Computed values

Formula	Space group	Case	Theory	Remark	Result
α-Al2O3	-	fluorine-on-oxygen substitution adjacent to a hafnium-on-aluminum substitution, defect charge +1, electron spin 1/2, point symmetry ~C1	HSE06 hybrid DFT	-	net spin on all the Al atoms 0.15 electrons; net spin on all the F atoms 0.10 electrons; net spin on all the Hf atoms 0.54 electrons; net spin on all the O atoms 0.22 electrons
wurtzite AlN	P63mc	Ca on Al's site next to Mg on Al's site, charge 0, spin 1, about Cs symmetry	PBEsol on HSE06 geometries	the ground state is unsure	net spin on all the Al atoms 0.03 electrons; net spin on all the Ca atoms 0.09 electrons; net spin on all the Mg atoms 0.00 electrons; net spin on all the N atoms 1.88 electrons